Calculations on a nanosheet of SnSiS₂Se₂ (strained +3% along both in-plane axes) with LDA (remark: doubtful) yield an electron affinity of 6.2 eV.